DFT results

[transition-state theory on ωB97M-V//r²SCAN+rVV10] hydroxylated α-cristobalite SiO2(101) with 4.9 single silanols per nm², reaction O-MoOCl3* + H2S → O-MoOCl2(SH)* + HCl (co-reactant's ligand exchange; following O-H* + MoOCl4 → O-MoOCl3* + HCl; the grafted Mo is bonded to one O of the surface), 1.63 nm² cell (remark: r2SCAN+rVV10 missed its lab check on barriers; the products lie above the transition state): lg(r/s⁻¹) per free surface site, gas → TS, 1 Torr, 100 °C = -2.2, lg(r/s⁻¹) per free surface site, gas → TS, 1 Torr, 200 °C = -1.4, lg(r/s⁻¹) per free surface site, gas → TS, 1 Torr, 300 °C = -0.9, lg(r/s⁻¹) per free surface site, gas → TS, 1 Torr, 400 °C = -0.5, log₁₀ of the first-order rate constant for reaction from the adsorbed state, in s⁻¹, at 100 °C = 3.9, log₁₀ of the first-order rate constant for reaction from the adsorbed state, in s⁻¹, at 200 °C = 5.6
[transition-state theory on HSE06-D3(BJ)//r²SCAN+rVV10] H-terminated Si(111) with one H per top-layer Si atom, etch step (*Si)SiCl3 + Cl2(g) → *SiCl + SiCl4(g) (Cl2 breaking the last Si-Si back bond), 1.15 nm² cell (remark: r2SCAN+rVV10 missed its lab check on barriers; a lower path may exist): log10 of the pseudo-first-order rate constant in s⁻¹ per free site, from the gas at 1 Torr and 25 °C = -16.4, log10 of the pseudo-first-order rate constant in s⁻¹ per free site, from the gas at 1 Torr and 250 °C = -8.4, log10 of the pseudo-first-order rate constant in s⁻¹ per free site, from the gas at 1 Torr and 600 °C = -3.9, log10 of the first-order rate constant in s⁻¹ for reaction of the adsorbed reactant at 25 °C = -10.7, log10 of the first-order rate constant in s⁻¹ for reaction of the adsorbed reactant at 250 °C = -1.0, log10 of the first-order rate constant in s⁻¹ for reaction of the adsorbed reactant at 600 °C = 4.3
[transition-state theory on HSE06-D3(BJ)//r²SCAN+rVV10] clean Si0.5Ge0.5(001)-2×1, strained to the lattice of Si (−2.0%), reaction SiH2Cl2(g) → SiHCl2* + H* (dissociative adsorption) at the two atoms of one dimer (bare Si and bare Si), 2.36 nm² cell (remark: r2SCAN+rVV10 missed its lab check on barriers; one random arrangement of the alloy): lg(r/s⁻¹) per free surface site, gas → TS, 1 Torr, 400 °C = 3.3, lg(r/s⁻¹) per free surface site, gas → TS, 1 Torr, 600 °C = 2.9, lg(r/s⁻¹) per free surface site, gas → TS, 1 Torr, 800 °C = 2.7, lg(r/s⁻¹) per free surface site, gas → TS, 1 Torr, 1000 °C = 2.5, log₁₀ of the first-order rate constant for reaction from the adsorbed state, in s⁻¹, at 400 °C = 9.8, log₁₀ of the first-order rate constant for reaction from the adsorbed state, in s⁻¹, at 600 °C = 10.2
[transition-state theory on RPBE//r²SCAN+rVV10] β-Si3N4(0001) terminated with 6.0 NH2 and 6.0 NH groups per nm², reaction N-WCl4* + NH3 → N-WCl3(NH2)* + HCl (co-reactant's ligand exchange; following N-H* + WCl5 → N-WCl4* + HCl; the grafted W is bonded to one N of the surface; one surface proton has also moved), 1.50 nm² cell (remark: r2SCAN+rVV10 missed its lab check on barriers; the products lie above the transition state): lg(r/s⁻¹) per free surface site, gas → TS, 1 Torr, 100 °C = -7.1, lg(r/s⁻¹) per free surface site, gas → TS, 1 Torr, 200 °C = -5.2, lg(r/s⁻¹) per free surface site, gas → TS, 1 Torr, 300 °C = -4.0, lg(r/s⁻¹) per free surface site, gas → TS, 1 Torr, 400 °C = -3.2, log₁₀ of the first-order rate constant for reaction from the adsorbed state, in s⁻¹, at 100 °C = -0.9, log₁₀ of the first-order rate constant for reaction from the adsorbed state, in s⁻¹, at 200 °C = 1.8
[transition-state theory on r²SCAN+rVV10] bare Ge(100), with buckled dimers (p(2×2)), etch step COF2(g) → COF (on 1 Ge) + F (on 1 Ge) (COF2 breaking its C-F bond), 1.28 nm² cell (remark: not checked against measurements): common logarithm of the rate in s⁻¹ per empty site for crossing the barrier from the gas at 1 Torr and 250 °C = 3.2, common logarithm of the rate in s⁻¹ per empty site for crossing the barrier from the gas at 1 Torr and 600 °C = 2.2, base-10 logarithm of the first-order rate constant in s⁻¹ for reaction of the adsorbed reactant at 25 °C = 8.6, base-10 logarithm of the first-order rate constant in s⁻¹ for reaction of the adsorbed reactant at 250 °C = 10.4, base-10 logarithm of the first-order rate constant in s⁻¹ for reaction of the adsorbed reactant at 600 °C = 11.3